Simulation summary

[r2SCAN+rVV10] diamond(111), with one H on each top C atom, after adsorbing 4.6 H per nm², in-plane supercell area: 0.88 nm2 (remark: a rebuilt layer, which a real surface needn't reach; from a provisional projection): mean ICOHP of the intact back bonds to C before the modification (surface C bonded to 1 H of the added atoms) = -10.73 eV, mean ICOHP of the intact back bonds to C after the modification (surface C bonded to 1 H of the added atoms) = -11.00 eV